Computed values

DFT (r2SCAN) run on YPd2AlGa2 in P-3m1 finished: phonon resistivity ρph perpendicular to c at T = 300 K = 24.78 μΩ cm, ρph(300 K) along c = 42.90 μΩ cm, λ = 0.774, 300 K electron mean free path = 4.209 nm
PET-OMat-S+D3(BJ) (machine-learned potential) run on Sb3AlSe2S2Te2 in Cm finished: formation enthalpy = -0.4 eV atom⁻¹
DFT (PBEsol) run on CuZrSn in P6_3mc finished: electron-phonon resistivity at 300 K = 49 μΩ cm
DFT (PBEsol) run on GdTeSe2O in P4/nmm (remark: without LO-TO splitting) finished: top zone-centre optical mode = 445 cm-1
DFT (LDA) run on CoPd3 in P4/mmm, biaxially strained by +1% in the (001) plane (remark: doubtful) finished: strain energy = 1.928 meV/atom
DFT (r2SCAN) run on MoZn2Al in P4/mmm, [100], [001] shear strain component = +4.5% finished: lowest zone-centre optic mode frequency (negative when imaginary) = 166.8 cm-1
DFT (PBEsol) run on Hf3InN in Cmcm finished: density of states N(E) averaged over approximately EF ± 0.4 eV = 0.500 states/eV per atom
DFT (PBEsol) run on LiSnBi in R-3m finished: formation enthalpy = -0.2 eV atom⁻¹